Computed values

## Cu2ReCl6 (space group R-3), (0001) surface, slab: large
r2SCAN results
CO adsorption energy (r2SCAN): -0.77 eV

## ZrPdTe(001) (space group #129), slab: large
r2SCAN results
CO adsorption energy (r2SCAN): -0.75 eV

## GaCd<sub>2</sub>Zr<sub>4</sub>N<sub>2</sub>(0001) (space group #160), slab: large
r2SCAN results
CO adsorption energy (r2SCAN): -0.35 eV

## Sn<sub>3</sub>Pd<sub>2</sub>CoTe<sub>3</sub>(001) (space group #29), slab: large
r2SCAN results
CO adsorption energy (r2SCAN): -1.92 eV

## Bi<sub>3</sub>Au<sub>2</sub>NiNa<sub>3</sub> (space group #189), slab: large
r2SCAN results
remark: −0.44 eV on another face
CO adsorption energy (r2SCAN): -1.40 eV

## ZrHf<sub>2</sub>C<sub>2</sub>N(001) (space group #129), slab: large
r2SCAN results
CO adsorption energy (r2SCAN): -0.55 eV

## ZrHf<sub>2</sub>CN<sub>2</sub> (space group #15)
r2SCAN results
CO adsorption energy (r2SCAN): -1.13 eV

## GaPt<sub>4</sub>Mg(001) (space group #139), slab: large
r2SCAN results
CO adsorption energy (r2SCAN): -0.35 eV

## ZrHf<sub>3</sub>Sc<sub>2</sub>C<sub>3</sub>N<sub>3</sub>(001) (space group #51), slab: large
r2SCAN results
CO adsorption energy (r2SCAN): -0.71 eV

## In<sub>2</sub>Ta<sub>3</sub>C<sub>2</sub>(0001) (space group #194)
r2SCAN results
CO adsorption energy (r2SCAN): -0.11 eV

## Sc2Ru3Sn2 (space group I4/mmm), (001) surface, slab: large
r2SCAN results
CO adsorption energy (r2SCAN): -0.17 eV

## MgPt2Al (space group Fm-3m), (110) surface, slab: large
r2SCAN results
CO adsorption energy (r2SCAN): -1.04 eV